DFT results

When the formation of Ta(N(CH3)2)(CH3)2Cl2 and SiH3CH3 from Ta(CH3)3Cl2 and SiH3N(CH3)2 by gas-phase ligand exchange is calculated with ωB97X-D3(BJ), the bond length r(Ta–C) (reactant 1, reacting bond) is 2.14 Å, the Ta–C Mayer bond order in the first reactant (reacting bond) is 1.10, the q_Hirshfeld(Ta) in the first reactant is 0.68 e, the bond distance d(Si–N) (reactant 2, reacting bond) is 1.72 Å, the MBO(Si–N) for the reacting bond in the second reactant is 1.11 and the Hirshfeld partial charge on the Si atom of the second reactant is 0.34 e.